Compound  Space group  Functional  Remark  Alloy formation energy referenced to the Im-3m phases of molybdenum and ruthenium [meV/atom]
Mo-Ru compound MoRu3  Fm-3m, cubic  PBE  doubtful: the cell and its end members may not have kept one structure  -42.13